r2SCAN predicts that Ti2Ge3Si (space group C2221) has a ρλ along the worst axis of 16.3 ×10⁻¹⁶ Ω m².
r2SCAN predicts that RbPdTeO6 (space group P312) has a ρλ along the worst axis of 626 ×10⁻¹⁶ Ω m² and a current spin polarisation P of -100 %.
r2SCAN+rVV10 predicts that Ba4TeAt4 (space group C2/m) has a ρλ along the worst axis of 104 ×10⁻¹⁶ Ω m².
r2SCAN predicts that Ca3Ag3Zn8 (space group Immm) has a ρλ along the worst axis of 18.5 ×10⁻¹⁶ Ω m².
r2SCAN predicts that Li2Mg2NiRhIn2 (space group P-4m2) has a ρλ along the worst axis of 11.8 ×10⁻¹⁶ Ω m².
r2SCAN gives Sc3Te (space group P4/mmm) a ρλ along the worst axis of 23.9 ×10⁻¹⁶ Ω m² and a current spin polarisation P of 9 %.
r2SCAN gives LaPdAgSn2 (space group P4/nmm) a ρλ along the worst axis of 27.6 ×10⁻¹⁶ Ω m².
r2SCAN predicts that BaAuSn2 (space group C2/c) has a ρλ along the worst axis of 38.0 ×10⁻¹⁶ Ω m².
r2SCAN gives Fe3Ni2Pd2 (space group Cmmm) a ρλ along the worst axis of 18.6 ×10⁻¹⁶ Ω m² and a current spin polarisation P of 52 %.
r2SCAN gives Mn2Ni3As (space group R-3m) a ρλ along the worst axis of 22.3 ×10⁻¹⁶ Ω m² and a current spin polarisation P of -3 %.
r2SCAN gives LaPd4As3 (space group P4/mmm) a ρλ along the worst axis of 20.3 ×10⁻¹⁶ Ω m².
r2SCAN gives Sr3Zn2Ge3 (space group Cmcm) a ρλ along the worst axis of 571 ×10⁻¹⁶ Ω m².
r2SCAN predicts that CoZr3S6 (space group R-3) has a ρλ along the worst axis of 106 ×10⁻¹⁶ Ω m² and a current spin polarisation P of -12 %.
r2SCAN gives BaIn2Sn2 (space group I4/mmm) a ρλ along the worst axis of 83.5 ×10⁻¹⁶ Ω m².
r2SCAN+rVV10 predicts that La4YSb5 (space group I4/m) has a ρλ along the worst axis of 167 ×10⁻¹⁶ Ω m².
r2SCAN predicts that La2MgRh3As4 (space group P-4m2) has a ρλ along the worst axis of 34.2 ×10⁻¹⁶ Ω m².
r2SCAN gives YbHg2 (space group P6/mmm) a ρλ along the worst axis of 16.5 ×10⁻¹⁶ Ω m².
r2SCAN gives CaHf2ZrN4 (space group Imma) a ρλ along the worst axis of 15.3 ×10⁻¹⁶ Ω m².
r2SCAN gives Y2ScPtGa3Ge2 (space group Amm2) a ρλ along the worst axis of 22.6 ×10⁻¹⁶ Ω m².
r2SCAN predicts that Ti5MnIr4 (space group P4/mmm) has a ρλ along the worst axis of 32.6 ×10⁻¹⁶ Ω m².
r2SCAN predicts that EuHgSn (space group P6_3mc) has a ρλ along the worst axis of 165 ×10⁻¹⁶ Ω m² and a current spin polarisation P of 35 %.
r2SCAN+rVV10 gives bismuth antimonide (space group R-3m) a ρλ along the worst axis of 155 ×10⁻¹⁶ Ω m².
r2SCAN gives HfCu5Al7 (space group Imm2) a ρλ along the worst axis of 28.4 ×10⁻¹⁶ Ω m².
r2SCAN predicts that Sc2Pd5Sn (space group Pbam) has a ρλ along the worst axis of 23.2 ×10⁻¹⁶ Ω m².